Calculations on one Sn atom adsorbed on the bare (0001) surface of α-Al2O3 with DFT-PBEsol (remark: the same calculation in r2SCAN+rVV10 missed its lab check on metal adatoms) yield an adsorption energy relative to the free atom (negative = bound) of -2.025 eV.
Calculations on the W adatom on pseudomorphic 2 ML Nb/Mo(110) with RPBE (remark: the same calculation in r2SCAN+rVV10 missed its lab check on metal adatoms; the added element's arrangement is assumed) yield an adsorption energy relative to the free atom (negative = bound) of -5.085 eV.
With RPBE, we obtain for a single S adatom on Rh(100) (remark: not checked against measurements) an adsorption energy relative to the free atom (negative = bound) of -5.519 eV.
Calculations on an isolated F adatom on the bare RuO2(110) surface with r2SCAN+rVV10 (remark: not checked against measurements; the slab's magnetism may be an artefact) yield an adsorption energy relative to the free atom (negative = bound) of -4.051 eV.
Calculations on a Fe adatom on Au(100) with DFT-PBEsol (remark: the same calculation in r2SCAN+rVV10 missed its lab check on metal adatoms) yield an adsorption energy relative to the free atom (negative = bound) of -4.122 eV.
Calculations on a single Os adatom on Hf(0001) with DFT-PBEsol (remark: the same calculation in r2SCAN+rVV10 missed its lab check on metal adatoms) yield an adsorption energy relative to the free atom (negative = bound) of -8.797 eV.
With RPBE, we obtain for a Hf adatom on Ni(100) (remark: the same calculation in r2SCAN+rVV10 missed its lab check on metal adatoms) an adsorption energy relative to the free atom (negative = bound) of -6.217 eV.
With HSE06+D3(BJ)//r2SCAN+rVV10, we obtain for a single Re adatom on monolayer MoS2 (remark: the same calculation in r2SCAN+rVV10 missed its lab check on metal adatoms; the adatom is metastable, as it's lower once it enters or rearranges the surface) an adsorption energy relative to the free atom (negative = bound) of -1.769 eV.
With rev-vdW-DF2, we obtain for an isolated In adatom on the bare ZrN(100) surface (remark: the same calculation in r2SCAN+rVV10 missed its lab check on metal adatoms; the program warned about an electronic state) an adsorption energy relative to the free atom (negative = bound) of -2.219 eV.
Calculations on the Sb monomer on monolayer WSe2 with DFT-PBEsol (remark: not checked against measurements; a closer site of lower spin may have been missed) yield an adsorption energy relative to the free atom (negative = bound) of -0.240 eV.
Calculations on an isolated Nb adatom on the bare RuAl(110) surface with r2SCAN+rVV10 (remark: this method missed its lab check on metal adatoms; the program warned about an electronic state; the slab's magnetism may be an artefact) yield an adsorption energy relative to the free atom (negative = bound) of -6.326 eV.
With rev-vdW-DF2, we obtain for a single Y adatom on Ru(0001), with a full layer of H in fcc hollows (remark: the same calculation in r2SCAN+rVV10 missed its lab check on metal adatoms; the adatom is metastable, as it's lower once it enters or rearranges the surface) an adsorption energy relative to the free atom (negative = bound) of -4.821 eV.
With r2SCAN+rVV10, we obtain for a single Mn adatom on Cu(100) under 3% of biaxial tension (remark: this method missed its lab check on metal adatoms) an adsorption energy relative to the free atom (negative = bound) of -2.851 eV.
Calculations on a single Mg adatom on bare GaN(10-10) with r2SCAN+rVV10 (remark: this method missed its lab check on metal adatoms; a lower site may have been missed; the adatom is metastable, as it's lower once it enters or rearranges the surface) yield an adsorption energy relative to the free atom (negative = bound) of -1.844 eV.
With HSE06+D3(BJ)//r2SCAN+rVV10, we obtain for the Pb monomer on monolayer WS2 (remark: the same calculation in r2SCAN+rVV10 missed its lab check on metal adatoms) an adsorption energy relative to the free atom (negative = bound) of -1.165 eV.
Calculations on Co on 1L 1T-HfSe2 (one adsorbed atom) with DFT-PBEsol (remark: the same calculation in r2SCAN+rVV10 missed its lab check on metal adatoms; functionals disagree on its spin) yield an adsorption energy relative to the free atom (negative = bound) of -4.617 eV.